First-principles data

With r²SCAN, we obtain for rhombohedral CoGaF6 (No. 148) (uniaxial strain ε = -0.75% along [0001]) a ⟨ε_⊥⟩ of 0.376 %.